Formula & System & Method & Remark & Height h above the top non-H atom of the adsorbate-free slab [Å] \\
\hline
Ir(111), with a quarter layer of O in fcc hollows (2×2) & N atom (in C10H28N5Ta; bonded to 2 C and Ta; N-C 1.45 to 1.46 Å, N-Ta 2.01 Å; one of 3 alike) of reacted Ta(NMe2)5 (split into C10H28N5Ta (on Ir and O) and 2 × H (on Ir)), coverage 0.98 per nm² & r2SCAN+rVV10 & other products may be lower & 3.0 \\
dehydrated a-SiO2 (strained, exposed Si sites, 1.4 free OH nm⁻²) & C atom (bonded to N and 2 C; C-N 1.38 Å, C-C 1.40 Å) of intact adsorbed benzotriazole, coverage 0.69 per nm² & r2SCAN+rVV10 & one small patch, and a learned potential made the glass; the surface is metastable, as it has a lower form & 0.9 \\